compound & symmetry & case & functional & remark & conduction-band effective mass [m_0] \\
\hline
SnSiC2 & No. 156 & - & GGA-PBE & - & 0.41 \\
Cu2TiP2Cl2 & No. 42 & - & r²SCAN+rVV10 & doubtful: the gap is so narrow that the bands may be inverted & 1.57 \\
PbGeSiN4 & No. 6 & - & GGA-PBE & - & 0.22 \\
ScSi2TaO8 & I-4m2 & -0.75% biaxial strain in the (110) plane & GGA-PBEsol & - & 1.56 \\